Calculated properties

Calculations on the reaction O-H* + Ru(EtCp)2 → O-Ru(EtCp)* + EtCpH (Ru(EtCp)2 = bis(ethylcyclopentadienyl)ruthenium) at a full inhibitor layer of bis(dimethylamino)dimethylsilane (bound by SiMe2(NMe2)2 + H* → SiC4H12N* + C2H7N; 2.1 per nm²), less one molecule per cell, on amorphous SiO2 with 4.1 OH per 100 Å² of surface (10 Pa gas pressure, 1.45 nm² cell) with transition-state theory on r²SCAN+rVV10 (remark: not checked against measurements; one patch of a glass that a learned potential made; the reference layer relaxed to a lower form; the slab has a lower form; with estimated vibrations) yield a log10 k_des (k_des in s⁻¹) for the gaseous product at 250 °C of 6.3 and a decadic logarithm of the reaction probability per incident molecule at 250 °C of -20.7.